Relaxed structures from a DFT study of N on O's site next to P on Si's site in ZrSiO4 (I41/amd)

They can include metastable forms and reference structures, such as a clean host or a free molecule. Learned potentials proposed many of the starting structures, and made any amorphous part.

A periodic cell (NO119PSi29Zr30, charge +1, net moment 1 μB), relaxed in HSE06:
180
Lattice="-9.9233 3.3078 -8.9489 3.3078 9.9233 8.9489 9.9233 -3.3078 -8.9489" pbc="T T T"
O -0.01 1.218 -15.987
Si -0.005 0.003 -14.914
O 1.204 3.304 -14.504
O 1.212 0.005 -13.843
Zr 3.306 0.009 -13.426
Si -0.001 3.308 -13.423
O 3.311 2.097 -13.008
N -3.307 2.123 -12.95
O -0.002 2.097 -12.342
O 0.012 4.521 -12.347
Si 3.326 3.31 -11.934
P -3.307 3.374 -11.904
O 2.091 0.009 -11.514
O 4.521 0.005 -11.514
O 2.094 6.613 -11.512
O 2.107 3.308 -10.858
O 4.532 3.308 -10.852
O -4.491 3.352 -10.935
O -2.123 3.353 -10.935
Zr -6.675 3.312 -10.452
Zr 0.061 3.309 -10.453
Si 3.307 0.005 -10.441
Si 3.309 6.615 -10.438
O 6.613 -1.219 -10.024
O -0.009 1.222 -10.026
O 6.617 1.214 -10.023
O -0.003 5.392 -10.027
O -3.308 1.246 -9.39
O 3.307 1.218 -9.363
O -3.308 5.387 -9.375
O 3.312 5.398 -9.364
O 3.307 7.831 -9.364
Si -0.004 0.003 -8.952
Si 6.615 -0.004 -8.957
Si -0.001 6.608 -8.951
Zr -3.307 3.312 -8.89
Zr 3.327 3.309 -8.937
O -5.402 3.312 -8.563
O -1.213 3.304 -8.564
O -7.834 3.313 -8.54
O 1.22 3.302 -8.539
O 5.409 3.296 -8.515
O 1.212 0.003 -7.879
O 5.401 -0.002 -7.878
O 7.829 -0.005 -7.878
O -1.218 6.603 -7.879
O 1.214 6.603 -7.878
O 5.403 6.625 -7.876
Zr 3.3 0 -7.464
Si -6.612 3.316 -7.471
Si -0.002 3.298 -7.472
Zr -3.307 6.629 -7.45
Zr 3.308 6.615 -7.457
Si 6.623 3.303 -7.438
O -3.309 2.099 -7.04
O 3.32 2.088 -7.031
O -3.307 4.516 -7.038
O 3.315 4.519 -7.037
O 3.302 8.711 -7.038
O 6.612 -2.107 -6.379
O -0.007 2.085 -6.396
O -6.608 4.529 -6.396
O -0.009 4.511 -6.397
O 6.619 4.532 -6.377
O -0.004 8.689 -6.388
O 6.619 2.1 -6.34
Zr 6.616 -0.007 -6.01
Si -3.308 3.307 -5.952
Si 3.314 3.306 -5.961
Zr -6.613 6.619 -5.968
Zr 0.001 6.59 -5.975
Zr 6.615 6.636 -5.976
O 2.104 -0.001 -5.555
O 2.091 6.61 -5.55
O 4.552 -0.004 -5.516
O 8.68 -0.005 -5.517
O -4.52 6.616 -5.548
O -2.092 6.611 -5.55
O 4.523 6.619 -5.55
O -4.525 3.31 -4.889
O -2.091 3.304 -4.889
O 2.095 3.306 -4.893
O 4.528 3.309 -4.883
O 8.704 3.307 -4.884
O -2.087 9.933 -4.89
O 2.086 9.929 -4.89
Si 3.309 0.002 -4.473
Zr 0.001 3.296 -4.477
Zr 6.617 3.377 -4.457
Si -3.305 6.613 -4.472
Si 3.307 6.616 -4.477
Zr -0.001 9.844 -4.476
O -0.001 1.21 -4.061
O 0 5.379 -4.057
O 6.615 5.424 -4.057
O -6.609 7.832 -4.056
O -0.001 7.798 -4.056
O 6.612 7.846 -4.061
O 6.616 1.237 -3.941
O -3.31 1.215 -3.402
O 3.297 1.215 -3.396
O -3.305 5.4 -3.398
O 3.309 5.402 -3.401
O 9.92 5.402 -3.401
O -3.302 7.83 -3.399
O 3.304 7.831 -3.403
Zr -3.308 3.307 -2.98
Zr 3.303 3.317 -2.98
Zr 9.929 3.315 -2.981
Si 0 6.587 -2.976
Si 6.612 6.64 -2.98
Zr -3.311 9.916 -2.981
Zr 3.31 9.916 -2.982
O -1.215 3.301 -2.564
O 1.216 3.301 -2.564
O 5.402 3.33 -2.559
O 7.83 3.329 -2.559
O -5.399 9.926 -2.562
O -1.217 9.905 -2.566
O 1.216 9.904 -2.567
O 1.202 -0.001 -1.91
O -1.213 6.605 -1.902
O 1.215 6.606 -1.906
O 5.398 6.625 -1.909
O 7.827 6.624 -1.908
Si 0 3.304 -1.491
Si 6.616 3.314 -1.483
Zr -3.301 6.614 -1.484
Zr 3.307 6.616 -1.489
Zr 9.916 6.613 -1.492
Si 0 9.93 -1.493
O 3.313 2.089 -1.075
O 3.306 4.522 -1.074
O 9.925 4.517 -1.074
O -3.309 8.71 -1.07
O 3.309 8.712 -1.076
O -3.301 11.146 -1.078
O 0.001 2.089 -0.415
O 0.002 4.519 -0.414
O 6.616 4.521 -0.403
O -0.002 8.722 -0.409
O 6.612 8.714 -0.417
Si 3.311 3.307 -0.001
Zr 0.001 6.615 0.005
Zr 6.613 6.621 0.002
Zr 13.213 6.613 0.007
Si -3.306 9.929 -0.002
O -2.089 6.607 0.433
O 2.091 6.617 0.42
O 4.522 6.615 0.419
O 8.703 6.609 0.418
O 11.131 6.609 0.419
O 2.095 3.306 1.072
O 4.526 3.307 1.073
O -2.089 9.935 1.07
O 2.088 9.926 1.07
Zr 0.007 3.306 1.485
Si 3.307 6.615 1.492
Si 9.916 6.605 1.493
Zr 0 9.913 1.494
O -0.007 5.394 1.917
O 6.617 5.406 1.916
O -0.003 7.827 1.913
O 6.62 7.837 1.911
O 3.307 5.4 2.566
O 3.309 7.831 2.565
O -3.299 12.026 2.552
Si -0.003 6.612 2.988
Si 6.617 6.623 2.986
Zr 3.306 9.919 2.979
O -1.216 9.926 3.397
O 1.213 9.922 3.398
O 1.213 6.615 4.06
O 5.404 6.621 4.061
Zr 3.308 6.615 4.475
Si -0.002 9.925 4.473
O 3.305 8.706 4.892
O 6.617 8.714 5.556
Si 3.292 9.921 5.962
O 2.086 9.923 7.041

A periodic cell (NO119PSi29Zr30), relaxed in HSE06:
180
Lattice="-9.9233 3.3078 -8.9489 3.3078 9.9233 8.9489 9.9233 -3.3078 -8.9489" pbc="T T T"
O 0.008 1.211 -15.988
O 1.223 3.311 -14.494
O 1.216 -0.002 -13.841
Zr 3.31 -0.004 -13.427
Si 0.004 3.305 -13.426
O 3.308 2.09 -13.009
O -3.309 2.09 -12.879
O 0.007 2.094 -12.344
O 0.002 4.518 -12.347
P -3.309 3.344 -11.953
Si 3.313 3.305 -11.937
O 2.092 0.002 -11.513
O 4.523 0.002 -11.513
O 2.089 6.614 -11.513
O -4.477 3.283 -10.911
O -2.142 3.283 -10.911
O 2.094 3.307 -10.862
O 4.523 3.306 -10.86
Zr -6.645 3.308 -10.456
Zr 0.026 3.309 -10.458
Si 3.308 0.001 -10.439
Si 3.303 6.617 -10.439
O 6.615 -1.207 -10.016
O -0.007 1.219 -10.025
O 6.616 1.22 -10.021
O -0.005 5.399 -10.025
O -3.308 1.218 -9.368
O 3.304 1.219 -9.369
O -3.309 5.387 -9.377
O 3.304 5.4 -9.367
O 3.302 7.833 -9.365
Si -0.001 6.616 -8.95
Si -0.001 0.002 -8.949
Si 6.615 0.009 -8.938
Zr -3.31 3.302 -8.933
Zr 3.314 3.307 -8.946
Zr 3.299 9.925 -8.94
O -5.402 3.305 -8.559
O -1.217 3.308 -8.562
O -7.83 3.303 -8.539
O 1.211 3.307 -8.541
O 5.401 3.319 -8.538
O 1.213 0.004 -7.876
O 5.395 0.012 -7.874
O 7.836 0.01 -7.875
O -1.216 6.613 -7.876
O 1.213 6.612 -7.875
O 5.398 6.622 -7.878
Zr 3.312 -0.003 -7.457
Si -6.611 3.303 -7.468
Si -0.008 3.307 -7.471
Si 6.617 3.326 -7.465
Zr -3.308 6.618 -7.457
Zr 3.309 6.615 -7.457
O -3.307 2.097 -7.042
O 3.309 2.094 -7.04
O -3.308 4.518 -7.043
O 3.304 4.522 -7.042
O 3.301 8.707 -7.036
O -0.013 2.093 -6.395
O 6.616 2.104 -6.406
O -6.606 4.519 -6.395
O -0.012 4.521 -6.396
O 6.616 4.537 -6.395
O -0.002 8.713 -6.376
O 6.614 -2.087 -6.326
Zr -0.003 0 -5.969
Si -3.308 3.308 -5.961
Si 3.304 3.309 -5.966
Zr -6.615 6.613 -5.971
Zr 0 6.613 -5.973
Zr 6.616 6.606 -5.957
Si 3.306 9.923 -5.962
Zr 6.615 0.047 -5.926
O 4.505 -0.032 -5.557
O 8.723 -0.032 -5.556
O -4.521 6.613 -5.55
O 2.081 0.005 -5.544
O -2.091 6.614 -5.548
O 2.09 6.615 -5.547
O 4.52 6.618 -5.549
O -4.523 3.308 -4.891
O -2.093 3.308 -4.891
O 2.084 3.306 -4.898
O 4.513 3.315 -4.889
O 8.716 3.315 -4.887
O -2.094 9.927 -4.883
O 2.093 9.926 -4.884
Si 3.301 -0.003 -4.477
Zr -0.001 3.306 -4.477
Zr 6.614 3.268 -4.465
Si -3.307 6.614 -4.475
Si 3.306 6.615 -4.474
Zr -0.001 9.898 -4.455
O -0.008 1.216 -4.056
O 0.002 5.398 -4.061
O 6.618 5.407 -4.055
O -6.611 7.83 -4.057
O 0.001 7.825 -4.058
O 6.617 7.836 -4.05
N 6.614 1.198 -4.04
O -3.309 1.219 -3.394
O 3.303 1.21 -3.399
O -3.308 5.4 -3.402
O 3.302 5.402 -3.399
O 9.927 5.406 -3.394
O -3.309 7.83 -3.402
O 3.309 7.83 -3.4
Zr -3.308 3.309 -2.975
Zr 3.313 3.311 -2.986
Zr 9.915 3.316 -2.985
Si 0.002 6.608 -2.983
Si 6.617 6.614 -2.98
Zr -3.312 9.919 -2.979
Zr 3.312 9.918 -2.98
O -1.214 3.309 -2.564
O 1.216 3.304 -2.567
O -5.404 9.927 -2.562
O -1.217 9.905 -2.558
O 1.216 9.905 -2.558
O 5.39 3.334 -2.546
O 7.839 3.334 -2.546
O 1.209 0.001 -1.91
O -1.214 6.613 -1.913
O 1.216 6.615 -1.91
O 5.402 6.616 -1.904
O 7.83 6.617 -1.899
Si 0.003 3.307 -1.492
Si 6.615 3.311 -1.488
Zr -3.306 6.616 -1.493
Zr 3.31 6.613 -1.489
Zr 9.919 6.624 -1.477
Si 0 9.919 -1.486
O 3.311 2.086 -1.076
O 3.3 4.521 -1.072
O 9.929 4.53 -1.065
O -3.312 8.713 -1.075
O 3.311 8.71 -1.073
O -3.303 11.143 -1.076
O 0.002 2.091 -0.418
O 0.004 4.523 -0.42
O 6.617 4.517 -0.401
O 0 8.708 -0.409
O 6.614 8.71 -0.416
Si 3.307 3.303 -0.002
Zr 0.001 6.613 0.001
Zr 6.616 6.616 0.006
Si -3.308 9.927 0.001
O -2.091 6.627 0.41
O 2.094 6.617 0.419
O 4.523 6.613 0.42
O 8.708 6.637 0.439
O 11.134 6.639 0.44
O 2.094 3.302 1.073
O 4.524 3.304 1.07
O -2.09 9.927 1.071
O 2.089 9.923 1.072
Zr -0.006 3.305 1.492
Si 3.308 6.615 1.493
Si 9.921 6.641 1.52
Zr -0.003 9.917 1.496
O -0.002 5.4 1.911
O 6.619 5.399 1.919
O 0.003 7.829 1.911
O 6.605 7.827 1.911
O 3.31 5.399 2.565
O 3.308 7.831 2.567
O -3.299 12.014 2.558
Si 0.001 6.615 2.986
Si 6.615 6.616 2.989
O -1.212 9.928 3.403
O 1.214 9.926 3.403
O 1.219 6.614 4.056
O 5.4 6.616 4.062
Zr 3.305 6.615 4.477
Si 0 9.927 4.48
O 3.3 8.708 4.896
O 6.606 8.71 5.554
Si 3.297 9.924 5.967
O 2.089 9.927 7.049

A periodic cell (NO119PSi29Zr30, charge -2), relaxed in HSE06:
180
Lattice="-9.9233 3.3078 -8.9489 3.3078 9.9233 8.9489 9.9233 -3.3078 -8.9489" pbc="T T T"
O 0.009 1.206 -15.999
Si 0.009 -0.003 -14.92
O 1.231 3.31 -14.47
O 1.224 0.01 -13.847
Zr 3.3 -0.003 -13.403
Si -0.004 3.313 -13.414
O -3.307 1.986 -13.151
O 3.3 2.09 -12.994
O -0.01 2.106 -12.329
O -0.011 4.533 -12.344
Zr -0.023 0.009 -11.936
Si 3.296 3.308 -11.928
O 2.081 -0.003 -11.512
O 4.513 -0.007 -11.496
O 2.097 6.61 -11.516
O 2.08 3.316 -10.855
O 4.513 3.297 -10.858
O -4.482 3.457 -10.803
O -2.135 3.458 -10.803
Si 3.292 -0.028 -10.43
Zr -6.59 3.321 -10.438
Zr -0.026 3.32 -10.435
Si 3.313 6.612 -10.446
O 6.614 -1.224 -10.012
O -0.007 1.226 -10.013
O 6.615 1.205 -10.012
O -0.026 5.402 -10.013
O -3.307 1.226 -9.351
O 3.285 1.2 -9.37
O 3.318 5.395 -9.375
O 3.317 7.828 -9.374
O -3.313 5.404 -9.138
Zr 3.302 3.293 -8.953
Si 0.003 0.004 -8.948
Si 6.614 -0.009 -8.919
Si 0.004 6.619 -8.941
Zr -3.308 3.291 -8.845
O 5.398 3.305 -8.551
O -7.826 3.314 -8.531
O -5.402 3.281 -8.502
O -1.214 3.284 -8.5
O 1.209 3.32 -8.53
O 1.213 0.001 -7.871
O 5.372 -0.005 -7.898
O 7.857 -0.005 -7.896
O -1.195 6.625 -7.853
O 1.233 6.595 -7.886
O 5.401 6.627 -7.883
Zr 3.33 -0.03 -7.461
Si 6.614 3.296 -7.474
Zr 3.306 6.612 -7.465
Si -6.625 3.303 -7.443
Si 0.009 3.309 -7.441
Zr -3.308 6.619 -7.447
O 3.29 2.091 -7.052
O 3.299 4.52 -7.055
O -3.306 2.069 -6.992
O -3.312 4.497 -6.952
O 3.32 8.705 -7.047
O 6.601 -2.118 -6.496
O 0.011 2.089 -6.375
O 6.617 2.095 -6.413
O -6.611 4.519 -6.373
O -0.003 4.521 -6.369
O 6.614 4.541 -6.435
O 0.011 8.672 -6.429
Zr 0.012 0 -5.966
Si 3.295 3.306 -5.979
Zr -6.623 6.616 -5.964
Zr 6.614 6.611 -5.967
Si -3.308 3.279 -5.907
Zr -0.003 6.636 -5.947
Zr 6.612 -0.065 -5.802
O 4.48 -0.013 -5.575
O 8.749 -0.008 -5.572
O 2.097 6.616 -5.557
O 4.518 6.619 -5.553
O 2.075 -0.006 -5.524
O -4.537 6.617 -5.524
O -2.096 6.61 -5.528
O 2.085 3.307 -4.901
O 4.508 3.337 -4.916
O 8.725 3.34 -4.915
O -2.121 9.901 -4.899
O 2.115 9.913 -4.897
O -4.529 3.276 -4.849
O -2.088 3.275 -4.849
Si 3.31 0.003 -4.467
Zr 0.009 3.309 -4.458
Zr 6.616 3.303 -4.532
Si -3.315 6.609 -4.464
Si 3.303 6.626 -4.479
Zr -0.003 10.043 -4.516
O 0.006 1.213 -4.053
N 6.614 1.236 -4.097
O 6.61 5.431 -4.11
O 0.003 7.813 -4.067
O 0.004 5.382 -4.036
O -6.617 7.832 -4.049
O 6.606 7.842 -4.045
O -3.307 1.213 -3.398
O 3.319 1.223 -3.396
O -3.313 5.391 -3.391
O 3.276 5.418 -3.402
O 9.957 5.41 -3.405
O -3.32 7.822 -3.388
O 3.316 7.839 -3.404
Si 0.015 0 -2.983
Zr 3.338 3.33 -2.99
Zr 9.895 3.325 -2.987
Si 0 6.623 -2.989
Si 6.609 6.601 -2.998
Zr -3.288 9.926 -2.991
Zr -3.31 3.299 -2.943
O 1.221 3.3 -2.563
O 5.35 3.469 -2.567
O 7.878 3.468 -2.568
O -5.392 9.926 -2.566
P 6.615 1.024 -2.545
O -1.212 3.303 -2.546
O -1.233 9.927 -2.546
O 1.231 9.927 -2.543
O 1.231 0.004 -1.91
O -1.216 6.613 -1.912
O 1.211 6.627 -1.904
O 5.394 6.589 -1.923
O 7.829 6.593 -1.934
Si 6.614 3.089 -1.549
Si 0.012 3.308 -1.485
Zr -3.309 6.61 -1.49
Zr 3.304 6.617 -1.493
Zr 9.925 6.604 -1.503
Si -0.001 9.95 -1.502
O 3.33 2.103 -1.06
O 3.263 4.539 -1.057
O 9.964 4.521 -1.071
O -3.312 8.712 -1.072
O 3.314 8.711 -1.071
O -3.297 11.15 -1.07
O 0.014 2.088 -0.42
O 6.611 4.425 -0.447
O 0.014 4.529 -0.422
O -0.004 8.724 -0.424
O 6.598 8.669 -0.429
Zr 0.003 0.001 -0.007
Si 3.297 3.321 0.011
Zr 6.614 6.511 -0.039
Zr 0 6.621 -0.013
Si -3.305 9.93 -0.003
O -2.092 6.621 0.398
O 2.091 6.634 0.419
O 4.518 6.595 0.409
O 8.705 6.551 0.37
O 11.146 6.58 0.381
O 2.078 3.299 1.082
O 4.496 3.33 1.102
O -2.089 9.934 1.07
O 2.093 9.925 1.072
Si 9.921 6.569 1.447
Zr -0.025 3.308 1.499
Si 3.309 6.616 1.489
Zr 0.003 9.911 1.484
O 0.014 5.409 1.898
O 6.603 5.395 1.895
O 0.012 7.835 1.896
O 6.604 7.813 1.892
O 3.297 5.404 2.566
O 3.315 7.833 2.559
O -3.32 12.013 2.578
Si 0.015 6.621 2.972
Si 6.601 6.612 2.97
O -1.208 9.921 3.401
O 1.224 9.922 3.4
O 1.228 6.621 4.045
O 5.386 6.613 4.046
Zr 3.306 6.614 4.479
Si 0.009 9.928 4.47
O 3.313 8.705 4.896
O 6.624 8.718 5.565
O 2.107 9.928 7.034

A periodic cell (NO119PSi29Zr30, charge +1, net moment 1 μB), relaxed in DD-r2SCAN (25.7% exact exchange):
180
Lattice="-9.8774 3.2925 -8.9279 3.2925 9.8774 8.9279 9.8774 -3.2925 -8.9279" pbc="T T T"
O -0.011 1.214 -15.944
Si -0.005 0.003 -14.879
O 1.199 3.289 -14.464
O 1.207 0.006 -13.815
Zr 3.29 0.01 -13.395
Si -0.002 3.293 -13.391
O 3.295 2.086 -12.972
N -3.293 2.112 -12.91
O -0.006 2.087 -12.318
O 0.01 4.502 -12.323
Si 3.309 3.295 -11.905
P -3.293 3.364 -11.874
O 2.079 0.009 -11.481
O 4.501 0.005 -11.481
O 2.083 6.582 -11.479
O -4.473 3.341 -10.913
O -2.113 3.341 -10.913
O 2.095 3.293 -10.838
O 4.511 3.293 -10.832
Si 3.291 0.006 -10.416
Zr -6.642 3.297 -10.427
Zr 0.057 3.294 -10.428
Si 3.293 6.584 -10.413
O 6.581 -1.215 -9.995
O -0.01 1.217 -9.997
O 6.586 1.21 -9.994
O -0.004 5.366 -9.998
O -3.293 1.242 -9.376
O -3.294 5.362 -9.359
O 3.291 1.214 -9.346
O 3.296 5.372 -9.348
O 3.291 7.796 -9.347
Si -0.005 0.003 -8.931
Si 6.584 -0.003 -8.936
Zr -3.293 3.298 -8.869
Zr 3.311 3.293 -8.916
Si -0.002 6.578 -8.93
O -7.799 3.297 -8.515
O -5.377 3.297 -8.538
O -1.209 3.288 -8.538
O 1.215 3.287 -8.514
O 5.382 3.281 -8.49
O 1.207 0.004 -7.865
O 5.375 -0.001 -7.864
O 7.793 -0.004 -7.864
O -1.214 6.573 -7.866
O 1.209 6.572 -7.864
O 5.376 6.595 -7.863
Si -6.583 3.301 -7.453
Si -0.003 3.282 -7.454
Zr 3.284 0.001 -7.446
Si 6.591 3.288 -7.421
Zr -3.293 6.598 -7.432
Zr 3.292 6.585 -7.439
O -3.294 2.088 -7.019
O 3.303 2.077 -7.01
O -3.292 4.497 -7.016
O 3.299 4.499 -7.016
O 3.286 8.669 -7.016
O 6.581 -2.096 -6.369
O -0.008 2.074 -6.386
O -6.578 4.509 -6.386
O -0.01 4.49 -6.386
O 6.588 4.512 -6.367
O -0.004 8.648 -6.378
O 6.588 2.089 -6.331
Zr 6.584 -0.007 -5.997
Zr -6.584 6.589 -5.953
Zr 0 6.559 -5.96
Zr 6.583 6.605 -5.961
Si -3.293 3.292 -5.939
Si 3.298 3.291 -5.947
O 2.093 -0.001 -5.536
O 4.531 -0.002 -5.498
O 8.638 -0.004 -5.499
O -4.501 6.585 -5.53
O -2.082 6.581 -5.531
O 2.08 6.579 -5.532
O 4.503 6.589 -5.531
O -4.506 3.295 -4.883
O -2.081 3.288 -4.883
O 2.083 3.291 -4.887
O 4.508 3.293 -4.877
O 8.662 3.291 -4.878
O -2.077 9.888 -4.883
O 2.074 9.884 -4.884
Si 3.293 0.002 -4.462
Zr 0.001 3.28 -4.466
Si -3.291 6.583 -4.461
Si 3.291 6.585 -4.466
Zr -0.002 9.796 -4.466
Zr 6.585 3.361 -4.447
O -0.002 1.205 -4.046
O -0.001 5.353 -4.042
O 6.583 5.398 -4.042
O -6.58 7.797 -4.041
O -0.002 7.761 -4.042
O 6.581 7.811 -4.046
O 6.584 1.235 -3.926
O -3.296 1.211 -3.399
O 3.282 1.211 -3.393
O -3.29 5.374 -3.395
O 3.293 5.376 -3.398
O 9.873 5.376 -3.398
O -3.288 7.795 -3.396
O 3.288 7.796 -3.401
Zr -3.293 3.292 -2.973
Zr 3.287 3.302 -2.973
Zr 9.882 3.299 -2.974
Si 0 6.555 -2.969
Si 6.581 6.609 -2.972
Zr -3.296 9.87 -2.974
Zr 3.294 9.87 -2.975
O -1.211 3.286 -2.552
O 1.21 3.285 -2.553
O -5.374 9.881 -2.551
O -1.213 9.856 -2.555
O 1.21 9.856 -2.556
O 5.375 3.314 -2.547
O 7.794 3.314 -2.548
O 1.198 -0.002 -1.911
O -1.209 6.575 -1.903
O 1.21 6.575 -1.906
O 5.371 6.594 -1.909
O 7.791 6.594 -1.909
Si -0.001 3.289 -1.487
Si 6.585 3.3 -1.479
Zr -3.287 6.584 -1.481
Zr 3.291 6.586 -1.486
Zr 9.87 6.582 -1.488
Si -0.001 9.883 -1.49
O 3.297 2.079 -1.067
O 3.29 4.502 -1.066
O 9.879 4.498 -1.066
O -3.295 8.668 -1.062
O 3.293 8.67 -1.068
O -3.285 11.096 -1.07
O 0.001 2.079 -0.419
O 0.001 4.499 -0.418
O 6.584 4.502 -0.407
O -0.002 8.681 -0.412
O 6.582 8.673 -0.421
Si 3.295 3.292 0
Zr 0.001 6.585 0.005
Zr 6.582 6.59 0.002
Zr 13.151 6.583 0.007
Si -3.291 9.884 -0.002
O -2.079 6.576 0.437
O 2.079 6.586 0.425
O 4.502 6.585 0.423
O 8.661 6.578 0.423
O 11.08 6.579 0.424
O 2.083 3.291 1.065
O 4.506 3.292 1.065
O -2.079 9.889 1.062
O 2.077 9.881 1.062
Zr 0.007 3.292 1.482
Si 3.291 6.585 1.489
Si 9.87 6.574 1.489
Zr -0.001 9.868 1.49
O -0.007 5.369 1.917
O 6.586 5.38 1.917
O -0.004 7.792 1.914
O 6.589 7.803 1.912
O -3.285 11.97 2.541
O 3.291 5.375 2.556
O 3.293 7.796 2.554
Si -0.004 6.582 2.981
Si 6.586 6.593 2.979
Zr 3.29 9.873 2.973
O -1.213 9.88 3.395
O 1.207 9.877 3.395
O 1.208 6.585 4.045
O 5.378 6.591 4.047
Zr 3.292 6.585 4.465
Si -0.003 9.879 4.463
O 3.289 8.664 4.885
O 6.59 8.673 5.538
Si 3.277 9.874 5.948
O 2.074 9.877 7.02

A periodic cell (NO119PSi29Zr30), relaxed in DD-r2SCAN (25.7% exact exchange):
180
Lattice="-9.8774 3.2925 -8.9279 3.2925 9.8774 8.9279 9.8774 -3.2925 -8.9279" pbc="T T T"
O 0.009 1.205 -15.947
O 1.219 3.295 -14.455
O 1.212 -0.002 -13.814
Zr 3.295 -0.004 -13.395
Si 0.003 3.289 -13.395
O 3.293 2.079 -12.974
O -3.294 2.077 -12.842
O 0.006 2.082 -12.321
O 0.001 4.498 -12.324
P -3.294 3.326 -11.925
Si 3.297 3.29 -11.909
O 2.082 0.001 -11.481
O 4.503 0.001 -11.481
O 2.078 6.583 -11.481
O -4.457 3.265 -10.89
O -2.131 3.265 -10.891
O 2.083 3.291 -10.842
O 4.503 3.29 -10.84
Si 3.293 0 -10.415
Zr -6.612 3.292 -10.432
Zr 0.023 3.293 -10.433
Si 3.287 6.586 -10.415
O 6.584 -1.203 -9.988
O -0.007 1.213 -9.996
O 6.585 1.215 -9.993
O -0.006 5.372 -9.997
O -3.293 1.213 -9.352
O 3.289 1.213 -9.353
O -3.293 5.36 -9.362
O 3.289 5.374 -9.351
O 3.287 7.797 -9.349
Si -0.001 0.002 -8.928
Si 6.585 0.008 -8.918
Zr -3.294 3.286 -8.912
Zr 3.298 3.291 -8.926
Si -0.001 6.584 -8.93
Zr 3.284 9.878 -8.92
O -7.795 3.287 -8.514
O -5.375 3.29 -8.534
O -1.212 3.292 -8.536
O 1.207 3.291 -8.516
O 5.375 3.303 -8.514
O 1.208 0.003 -7.863
O 5.369 0.011 -7.862
O 7.8 0.009 -7.862
O -1.212 6.582 -7.864
O 1.209 6.58 -7.862
O 5.372 6.591 -7.866
Si -6.58 3.287 -7.451
Si -0.007 3.291 -7.453
Zr 3.296 -0.004 -7.44
Si 6.587 3.31 -7.448
Zr -3.293 6.587 -7.44
Zr 3.294 6.584 -7.44
O -3.292 2.085 -7.021
O 3.294 2.082 -7.019
O -3.292 4.498 -7.022
O 3.288 4.502 -7.021
O 3.286 8.665 -7.014
O -0.013 2.082 -6.386
O 6.586 2.093 -6.396
O -6.576 4.499 -6.386
O -0.011 4.501 -6.387
O 6.585 4.516 -6.386
O -0.001 8.671 -6.367
O 6.584 -2.076 -6.317
Si 3.289 3.293 -5.953
Zr -6.585 6.582 -5.957
Zr 0 6.582 -5.959
Zr 6.584 0.045 -5.913
Si -3.292 3.292 -5.948
Zr 6.585 6.575 -5.943
Si 3.291 9.876 -5.949
O 2.071 0.005 -5.526
O 4.486 -0.035 -5.54
O 8.682 -0.035 -5.54
O -4.502 6.581 -5.533
O -2.081 6.582 -5.531
O 2.079 6.584 -5.53
O 4.5 6.586 -5.531
O -4.503 3.292 -4.885
O -2.082 3.292 -4.885
O 2.074 3.29 -4.893
O 4.493 3.301 -4.883
O 8.674 3.3 -4.882
O -2.082 9.881 -4.877
O 2.082 9.88 -4.878
Si 3.287 -0.004 -4.467
Zr -0.001 3.29 -4.467
Zr 6.584 3.254 -4.455
Si -3.292 6.583 -4.466
Si 3.291 6.584 -4.464
Zr 0 9.853 -4.446
O -0.008 1.21 -4.042
N 6.583 1.191 -4.024
O 0.002 5.371 -4.047
O 6.587 5.38 -4.041
O -6.581 7.795 -4.042
O 0.001 7.789 -4.044
O 6.586 7.8 -4.036
O -3.293 1.214 -3.392
O 3.29 1.205 -3.397
O -3.292 5.373 -3.399
O 3.287 5.376 -3.397
O 9.882 5.38 -3.392
O -3.293 7.794 -3.4
O 3.294 7.795 -3.398
Zr -3.292 3.293 -2.968
Zr 3.298 3.295 -2.98
Zr 9.869 3.3 -2.979
Si 0.002 6.577 -2.977
Si 6.587 6.582 -2.974
Zr -3.297 9.873 -2.973
Zr 3.296 9.872 -2.974
O -1.209 3.293 -2.554
O 1.212 3.288 -2.556
O -5.377 9.881 -2.551
O 5.364 3.32 -2.536
O 7.804 3.321 -2.536
O -1.212 9.858 -2.547
O 1.212 9.858 -2.547
O 1.206 0 -1.912
O -1.209 6.582 -1.914
O 1.212 6.585 -1.911
O 5.376 6.584 -1.906
O 7.796 6.585 -1.9
Si 0.003 3.291 -1.489
Si 6.584 3.296 -1.486
Zr -3.291 6.585 -1.49
Zr 3.295 6.582 -1.486
Zr 9.874 6.592 -1.475
Si 0 9.872 -1.483
O 3.297 2.074 -1.069
O 3.284 4.5 -1.065
O 9.884 4.509 -1.058
O -3.297 8.671 -1.068
O 3.296 8.668 -1.066
O -3.287 11.092 -1.068
O 0.002 2.08 -0.423
O 0.005 4.503 -0.424
O 6.587 4.497 -0.405
O 0 8.666 -0.414
O 6.584 8.667 -0.421
Si 3.292 3.288 -0.003
Zr 0.001 6.581 0.001
Zr 6.585 6.585 0.005
Si -3.292 9.881 0.001
O -2.08 6.596 0.413
O 2.083 6.586 0.423
O 4.503 6.581 0.423
O 8.667 6.606 0.443
O 11.084 6.608 0.443
O 2.083 3.286 1.065
O 4.505 3.288 1.061
O -2.08 9.88 1.063
O 2.079 9.877 1.063
Zr -0.005 3.289 1.488
Si 3.293 6.584 1.489
Si 9.875 6.61 1.515
Zr -0.003 9.871 1.492
O -0.003 5.373 1.911
O 6.589 5.372 1.919
O 0.003 7.794 1.911
O 6.574 7.791 1.911
O -3.284 11.957 2.546
O 3.295 5.372 2.553
O 3.293 7.795 2.555
Si 0.001 6.583 2.978
Si 6.585 6.585 2.981
Zr 3.29 9.877 2.973
O -1.208 9.882 3.399
O 1.209 9.88 3.4
O 1.214 6.582 4.041
O 5.374 6.585 4.047
Zr 3.29 6.584 4.466
Si 0 9.88 4.469
O 3.285 8.666 4.889
O 6.577 8.668 5.535
Si 3.282 9.878 5.952
O 2.079 9.88 7.027
